{"formula": "AgNiPt4 (110) surface", "sg": "P4/mmm, #123", "case": "5.8 Å film", "xc": "BEEF-vdW", "net magnetization [μB per atom]": 0.20}
{"formula": "Ir2Co3NiAl2", "sg": "Pmmm", "xc": "SOGGA", "net magnetization [μB per atom]": 0.63}
{"formula": "CoAg2Cu3", "sg": "P-3m1", "case": "(11-20) surface, 8.0 Å film", "xc": "GAM", "net magnetization [μB per atom]": 0.29}
{"formula": "mcbirneyite (copper(II) orthovanadate)", "xc": "hybrid DFT (HSE06)", "net magnetization [μB per atom]": 0.23}
{"formula": "CoCu2Pt", "sg": "I-4m2, #119", "xc": "DFT (PBEsol)", "net magnetization [μB per atom]": 0.51}
{"formula": "1T-Li2NiO2", "xc": "N12", "net magnetization [μB per atom]": 0.40}
{"formula": "Co4Sn6Y (100) surface", "sg": "I-42m, #121", "case": "9.9 Å film", "xc": "DFT (PBEsol)", "net magnetization [μB per atom]": 0.12}
{"formula": "B4MoU", "sg": "Cmmm, #65", "xc": "DFT (LDA)", "remark": "doubtful", "net magnetization [μB per atom]": 0.00}
{"formula": "β-Cl3CrRb (110) surface", "sg": "C2/m, #12", "case": "12.0 Å film", "xc": "DFT (LDA)", "remark": "not the ground state", "net magnetization [μB per atom]": 0.80}
{"formula": "CoGa4Sc5", "sg": "P4/mmm, #123", "xc": "DFT (PBEsol)", "net magnetization [μB per atom]": 0.06}
{"formula": "AuCoO2 (11-20) surface", "sg": "R-3m, #166", "case": "10.0 Å film", "xc": "hybrid DFT (HSE06)", "net magnetization [μB per atom]": 0.29}
{"formula": "CuNi3 (100) surface", "sg": "Imm2, #44", "case": "4.9 Å film", "xc": "DFT (r2SCAN)", "net magnetization [μB per atom]": 0.56}